{"formula": "Si0.5Ge0.5(100) surface with OH on the Si atom and H on the Ge atom of every dimer, on alternating sides of the dimer row", "case": "etch step (*Ge)(*GeH)(*Si)Si(OH) + HF(g) + HF(g) → (*Ge)(*Si)SiF(OH) + *GeH2 + HF(g) (HF breaking the Si-Ge dimer bond, with a second HF as the proton's relay), Si site with initial bond lengths Si–O 1.66 Å, Si–Si 2.36 Å, Si–Ge 2.40 and 2.46 Å, cleavage of the 2.46 Å bond, 1.22 nm² surface cell", "xc": "HSE06-D3(BJ)//r2SCAN+rVV10", "remark": "its k-points omit Γ, so the gap may be too wide; one random arrangement of the alloy", "calculated thin-slab bandgap (before the etch step, surface states included) [eV]": 1.89, "slab valence band maximum (VBM) including surface states, relative to vacuum, before reaction [eV]": -4.99, "position of the slab's lowest empty level prior to reaction, with the vacuum level set to zero [eV]": -3.10, "calculated thin-slab band gap including surface states after the reaction step and removal of any gaseous product [eV]": 1.95, "top of the slab's occupied states relative to vacuum at the end of the step, with any evolved gas removed [eV]": -4.97, "lowest unoccupied energy level of the slab relative to vacuum after the reaction step and removal of any gaseous product [eV]": -3.02}
{"formula": "the gas-phase reaction GeCl3(NMe2) → GeHCl3 + MeN=CH2", "xc": "ωB97M(2)//PBE0-D3(BJ)", "remark": "not checked against measurements", "heat of reaction at 298 K (ΔH, negative if exothermic) [kJ mol⁻¹]": 121.6}
{"formula": "Rh(CH3)(PF3)2* + H* -> Rh(PF3)2* + CH4* on Rh (211)", "xc": "harmonic transition-state theory on r2SCAN+rVV10//rev-vdW-DF2", "remark": "the same calculation in rev-vdW-DF2 missed its lab check on barriers; the barrier may be far too high, as the path may not begin at the reactant's lowest pose; the slab's lower magnetic state isn't used", "log10 of the forward rate coefficient in s⁻¹ per surface site at 200 °C, for unit coverages of the reactants": 1.7, "log10 of the forward rate coefficient in s⁻¹ per surface site at 300 °C, for unit coverages of the reactants": 3.8, "log10 of the forward rate coefficient in s⁻¹ per surface site at 400 °C, for unit coverages of the reactants": 5.2, "log10 of the reverse rate constant in s⁻¹ at 300 °C, per site at unit coverages": 0.8}
{"formula": "clean Ru(0001) surface", "case": "reaction Ru(tmm)(CO)3 → Ru(tmm)(CO)2* + CO* (Ru(tmm)(CO)3 = tricarbonyl(trimethylenemethane)ruthenium) at a full inhibitor layer of benzenethiol (bound by PhSH → C6H5* + S* + ½ H2; 1.9 per nm²), 1.57 nm² periodic slab, gas held at 10 Pa", "xc": "transition-state theory on rev-vdW-DF2//r2SCAN+rVV10", "remark": "not checked against measurements; from a constrained structure, not a true saddle; the inhibitors move aside, over an unknown barrier; the top may be a constrained point on the way into the layer; with estimated vibrations", "lg(r_net / s⁻¹) per site, competing pathways excluded, T = 150 °C": -10.0, "lg(r_net / s⁻¹) per site, competing pathways excluded, T = 250 °C": -8.2, "lg(r_net / s⁻¹) per site, competing pathways excluded, T = 350 °C": -7.0}
{"formula": "AlN(0001) with 75% of the surface Al atoms terminated by NH2 and 25% by NH3, after replacement of 9.0 NH2/nm² with F", "case": "removal of one surface atom as AlF3(g), 1.00 nm² supercell", "xc": "rev-vdW-DF2//r2SCAN+rVV10", "remark": "not checked against measurements; an upper bound; the polar slab has an unscreened field", "lowest removal energy found among the sites, with any ligands supplied by the surface [eV]": 7.27}
{"formula": "amorphous InGaZnO4", "case": "Zn atom (bonded to 3 O; 2.84 Å from the defect) at interstitial H (charge +1; as a hydroxyl; nearest metals In at 2.6 Å, Ga at 2.7 Å, Zn at 2.7 Å, Zn at 2.8 Å and Ga at 3.0 Å)", "xc": "DFT-r2SCAN", "remark": "not checked against measurements; a learned potential made the glass; without the cell's charged background, about 0.2 eV higher per unit of positive charge; with the core hole its sign may differ", "Zn 1s binding energy shift in the initial-state approximation, relative to the Zn mean in the pristine film [eV]": 0.66, "Zn 1s binding energy shift without final-state effects, relative to the same atom in the absence of the defect [eV]": -0.15}
{"formula": "gas-phase dissociative ionization e⁻ + TaPhF4 → TaPhF3⁺ + F + 2 e⁻", "xc": "ωB97M-V//ωB97X-D3(BJ)", "remark": "not checked against measurements", "thermodynamic energy threshold E_thr at 0 K [eV]": 12.71}
{"formula": "titanium disilicide", "sg": "Fddd", "case": "F at a vacancy trap on the Si sublattice, F coordinated by 2 Ti and 1 Si", "xc": "DFT-r2SCAN", "energy quantum of the softest of the three localised fluorine vibrations with the host held fixed [meV]": 22, "ħω_2 of F in the frozen host (ω_1 ≤ ω_2 ≤ ω_3) [meV]": 30, "highest of the three localised-mode energies of fluorine (frozen host) [meV]": 38}